Calculated properties

Compound, Symmetry, Case, Method, γ_surf [J/m2]
Sr2Cu(BO3)2, P21/c, "(001) surface, ending in 2 O over SrB", r²SCAN, 0.79
Mn3Sr2As2O2(114) surface, I4/mmm, terminated by a half-occupied layer of Mn over SrAs, r²SCAN, 1.00
Cd2GeP4, Pnma, "(001) surface, ending in 2 P over 2 Cd", r²SCAN, 0.45
FeC6H2O4N2·2H2O(010) surface, P-1, "terminated by H over O, H and O", r²SCAN+rVV10, 0.28
CaAgPO4, Cmcm, "(010) surface, ending in half a plane of O over Ag", r²SCAN, 0.77
WRb2Cl6(001) surface, C2/m, terminated by RbCl3 over W, r²SCAN+U+rVV10, 0.17
Ag3Sb(001) surface, Pmmn, terminated by AgSb over 2 Ag, r²SCAN, 0.46
FeAlO5P(001) surface, P21/c, terminated by O over a half-occupied layer of O and FeO2, r²SCAN+U, 0.94
SnSO4 (stannous sulfate), P-1, "(010) surface plane, terminated by O over O and Sn", r²SCAN+rVV10, 0.34
hexagonal strontium nickelate(10-12) surface, P63/mmc, terminated by 2 O over SrO, r²SCAN+U, 1.75
Mo9Se11(0001) surface, P63/m, "terminated by Se over 3 Mo, 3 Se and Mo3Se3", r²SCAN, 0.60
TaCuAg2Te4(110) surface, P-42m, terminated by a half-occupied layer of Ag2Te2 over CuTaTe2, r²SCAN+rVV10, 0.56
Ag5Cu(103) surface, P4/mmm, terminated by Ag5Cu over Ag5Cu, r²SCAN, 0.98
AlCd2AgTe4(001) surface, I-42m, terminated by a half-occupied layer of Cd over 2 Te, r²SCAN+rVV10, 0.45
La2ScAlS6, P21/c, "(001) surface, ending in half a plane of La2S2 over 2 S, ScAl, 2 S and La2S2", r²SCAN, 1.00
Zr2CuNaF11(011) surface, P-1, terminated by a half-occupied layer of F over 2 F, r²SCAN, 0.36
Sc5Al, Cmmm, "(110) surface, ending in half a plane of Sc over Sc and Sc", r²SCAN, 1.43
GaBi3S6(010) surface, Cmc21, terminated by 2 S over S and 3 Bi, r²SCAN+rVV10, 0.52
Ba2Cu2IrO6, R-3m, "(0001) surface, ending in Ba over CuO3", r²SCAN, 0.77
W2Sr3O9(10-2) surface, C2/c, terminated by O over O, r²SCAN, 0.63
ZrSiO4, I41/amd, "(110) surface, ending in 2 O over ZrSi", r²SCAN, 1.41
CuYBaS3(100) surface, Cmcm, terminated by CuYBaS3 over CuYBaS3, r²SCAN, 0.91
NbSbF10(01-4) surface, P-1, terminated by 4 F (out of 7 F) over 3 F (out of 7 F) and Nb2Sb2F6, r²SCAN+rVV10, 0.15
Mo4Nb(110) surface, C2/m, terminated by Mo over Mo and Nb, r²SCAN, 3.20
NiIrO4, I41md, "(110) surface, ending in 2 O over NiIr", r²SCAN, 1.71
CaV2O6, C2/m, "(111) surface, ending in O over O and O", r²SCAN, 0.52
CsSH (cesium hydrosulfide), I4/m, "(110) surface plane, terminated by a half-occupied layer of Cs2S2 over H", r²SCAN+rVV10, 0.33
Ga2BaH2(10-11) surface, P-3m1, terminated by H over Ga, r²SCAN, 0.88
ScBiO4(001) surface, P2/c, terminated by a half-occupied layer of O over a half-occupied layer of O and BiSc, r²SCAN, 1.10
Zn2CaF6(10-10) surface, P-31m, terminated by 2 F over Zn, r²SCAN, 0.74
Hg3Tl2S4(100) surface, C2/c, terminated by TlS over S, r²SCAN+rVV10, 0.37
Nb5MoSn2, P-4m2, "(001) surface, ending in half a plane of Nb over Nb2Sn", r²SCAN, 2.13